[TASK] an Al vacancy near the interface of SiO2 on the polar faces of Al0.25Ga0.75N, 3.1 Å into the Al0.25Ga0.75N from interface 1, the metal face, (0001), of Al0.25Ga0.75N against SiO2, at a site bonded to 4 N (remark: one site in one model; the defect moves or rebonds away from this site; not converged with the cell's size; the same calculation in HSE06 missed its lab check): transition level above valence band of Al0.25Ga0.75N (+3/0) = 0.36 eV